crystal & symmetry & case & theory & remark & result \\
\hline
homogeneous gas-phase reaction of the Hf(N(CH₃)₂)4 precursor with Si₂H₆ (silylated product Hf(N(CH₃)₂)3(SiH₃), byproduct SiH₃N(CH₃)₂) & - & - & transition-state theory with Eckart tunneling on PW6B95-D3(BJ)//ωB97X-D3(BJ) & not checked against measurements & log10 of the high-pressure-limit rate constant (cm³ molecule⁻¹ s⁻¹) at 100 °C -21.8; log10 of the high-pressure-limit rate constant (cm³ molecule⁻¹ s⁻¹) at 200 °C -20.7; log10 of the high-pressure-limit rate constant (cm³ molecule⁻¹ s⁻¹) at 300 °C -19.9; log10 of the high-pressure-limit rate constant (cm³ molecule⁻¹ s⁻¹) at 400 °C -19.2 \\
amorphous In-Ga-Zn oxide (In:Ga:Zn = 5:1:6) & - & Zn atom (bonded to 3 O at 1.88 to 1.89 Å), defect-free, quenched sample 5 & r2SCAN with semicore states & such values missed their lab check; a learned potential made the glass & ⁶⁷Zn NMR quadrupolar coupling parameter C_Q 59.8 MHz \\
tetragonal (P42/nmc) Hf0.5Zr0.5O2 with Li on 6.25% of the cation sites and compensating vacancies on 4.69% of the O sites & - & stress-free, one quasi-random Hf15Zr15Li2O61 cell & r2SCAN & not checked against measurements; the tetragonal cell is distorted, and is tetragonal only on average; nearer to cubic than to tetragonal & short lattice constant of the pseudocubic cell 5.100 angstrom; pseudocubic lattice parameter bpc, with apc ≤ bpc ≤ cpc 5.123 angstrom; longest pseudocubic lattice constant 5.142 angstrom \\
Si(100)-(2×1) with two H atoms per dimer, one at each end & - & surface Si atom (bonded to 4 Si, and to Cu of the adsorbate; 1.1 Å below the adsorbate-free surface's top heavy atom) beside the adsorbed product of the step Si-H* + Cu(dmap)2 → Si-Cu(dmap)* + Hdmap (dmap = 1-dimethylamino-2-propoxo), θ = 0.85 nm⁻² & r2SCAN on r2SCAN+rVV10 geometries & the product may have lower forms & Si Bader charge (ground state) -0.01 e; q_Bader(Si) with the core hole (hole charge included) -1.32 e \\
ScF₃(100) at its fivefold site & - & reaction Sc(CH3CN)* + 3 F* → Sc vacancy + ScF3(CH3CN)(g) at a top Sc atom (originally bonded to 5 F), 1.62 nm² supercell & r2SCAN+rVV10 & not checked against measurements; includes a rearrangement of the surface; the vacancy's form may be peculiar to r2SCAN+rVV10 & E_des of the etch product 5.66 eV \\
VCl₄ + SiH₂Cl₂ → VHCl₃ + SiHCl₃ (gas-phase ligand exchange) & - & - & ωB97M-V//ωB97X-D3(BJ) & not checked against measurements & enthalpy of the doublet transition state relative to the separated reactants at 298 K 98.3 kJ/mol \\
tantalum adatom on nickel (100) & - & - & transition-state theory on r2SCAN+rVV10 with RPBE's prefactor & this method missed its lab check on barriers; the prefactor is assumed, and may be tenfold off & adatom-surface atom exchange rate per path at 25 °C 2.7e-07 s⁻¹; adatom-surface atom exchange rate per path at 100 °C 0.0018 s⁻¹; adatom-surface atom exchange rate per path at 250 °C 38 s⁻¹; adatom-surface atom exchange rate per path at 400 °C 9700 s⁻¹ \\
quartz-type germanium(IV) oxide & - & Hf_Ge-P_Ge complex, charge +1, atom: P with 4 O at 1.52 to 1.55 Å, part of the defect & PBEsol ΔSCF on r2SCAN geometries & such values missed their lab check, which had only other elements & P 2p XPS chemical shift vs. P on the Ge site (q = +1) -0.20 eV \\
bare GaN(10-10) & - & Pt atom (in C8H13Pt; bonded to 4 C, and to N and Ga of the surface) of reacted Pt(MeCp)Me3 (split into C8H13Pt (on Ga and N) and CH3 (on Ga)), coverage 1.01 per nm² & r2SCAN on r2SCAN+rVV10 geometries & other products may be lower & Pt Bader charge (ground state) 0.22 e; q_Bader(Pt) with the core hole (hole charge included) 0.30 e; screening electrons gained by the adsorbate with the core hole (Bader count, which overstates charge transfer) 0.36 \\
non-crystalline In-Zn oxide of metal composition In:Zn = 1:2 & - & Zn atom (bonded to 4 O; 3.43 Å from the defect) at an O vacancy (charge 0; the missing O was bonded to 1 In and 2 Zn; nearest metals Zn at 1.6 Å, Zn at 1.6 Å, In at 1.9 Å, Zn at 3.3 Å and Zn at 3.4 Å) & HSE06 on r2SCAN geometries & such values missed their lab check; a learned potential made the glass & ⁶⁷Zn NMR quadrupolar coupling parameter C_Q -17.2 MHz \\
lanthanum disilicide & I4₁/amd, tetragonal & Nᵢ & RPBE & not checked against measurements & ΔEf relative to the most stable N site (La-rich limit set by E_f = 0 for a native defect) 0.49 eV \\
Hf & P63/mmc & B migration by the interstitial mechanism, at the highest saddle for diffusion in three dimensions, B next to 6 Hf & r2SCAN & - & nearest B–Hf separation 2.17 angstrom; d(B–nearest ideal Hf site) 1.64 angstrom; jump length of B 1.73 angstrom \\
K atom inserted into amorphous Ni₅₀Ta₅₀ & - & relaxation started from the biggest holes in the network, averaged over sites & r2SCAN & not checked against measurements; a learned potential made the glass & E_sol vs. bulk K 6.10 eV; solution energy at the easiest hop's saddle against bulk K 7.42 eV \\
transition state of the gas-phase protolysis Rh(EtCp)(chd) + CH3OH → Rh(CH3O)(chd) + EtCpH & - & singlet path; EtCpH: 1-ethylcyclopentadiene, chd: 1,3-cyclohexadiene & ωB97X-D3(BJ) & - & r_Rh–C (breaking bond) 2.31 angstrom; Mayer bond order (MBO) of the Rh–C bond being broken 0.76; r_H–O (breaking bond) 1.42 angstrom; Mayer bond order (MBO) of the H–O bond being broken 0.24; r_Rh–O (forming bond) 2.06 angstrom; Mayer bond order of the forming Rh-O bond 0.45 \\
corundum (aluminum(III) oxide) & - & N_O-Zn_Al complex, charge +1, spin 1/2, about C1 symmetry, nucleus: O with 1 N at 1.42 Å, 1 Zn at 1.97 Å and 2 Al at 1.99 to 2.16 Å, 1.42 Å from the atom with the most spin & DD-PBE0 on HSE06 geometries & this charge is never the stable one & ¹⁷O Fermi contact term -15.9 MHz; ¹⁷O dipolar hyperfine coupling T (A∥ = a_iso + 2T) -22.9 MHz; nuclear quadrupole coupling constant of ¹⁷O -12.7 MHz; Voronoi spin population of the atom 0.109 electrons \\
cubic yttrium sesquioxide & Ia3̄, cubic & N_O-Si_Y complex, charge +3, spin 1/2, on the Y site with 6 O at a mean 2.28 Å, about C1 symmetry, nucleus: Si with 3 O at 1.64 to 1.66 Å and 1 N at 1.81 Å, part of the defect, 1.81 Å from the atom with the most spin & HSE06 & the isotropic part lacks core polarization & Si-29 contact hyperfine constant 27.2 MHz; silicon-29 dipolar hyperfine coupling constant (A∥ − A_iso)/2 0.41 MHz \\